Simulation summary

DFT (r2SCAN) gives a neutral S vacancy (next to 3 Al and 1 Cd) in Cd2Al3CrS8 (R-3m) (28-atom cell, from the pure elements) an E_f of 3.36 eV.
DFT (PBEsol) predicts that bismuth replacing lead (BiPb) in SnPbS₂ (P4/mmm, #123) (substitution level 1/8) (remark: doubtful) has a ΔE_sub of 0.71 eV.
DFT (r2SCAN) predicts that the (110) surface of InPb4Te5 (I4/mmm) (12.8 Å film) has a vacuum work function of 4.17 eV.
DFT (PBEsol) predicts that a (010) thin film of ZrNi (around 15 angstroms thick, outermost zirconium swapped out for hafnium) has an electronic density of states near the Fermi level (within about 0.2 eV) of 0.844 states/eV per atom.
revPBE gives Cd₃Zn₃Se₃Te₂S (Cm, #8) an effective mass of electrons of 0.08 mₑ.
HSE06@PBE gives a sheet of SnPbO2 (P4/nmm) (1 layer) a theoretical E_gap of 3.43 eV.
MACE-MPA-0 (machine-learned potential) predicts that SrZrO₂ (R3m, #160) has a formation energy of -2.60 eV atom⁻¹.
revPBE+D3(BJ) predicts that the (001) surface of GaAl2 (C2/m) (18.8 Å film) has a vacuum work function of 4.21 eV.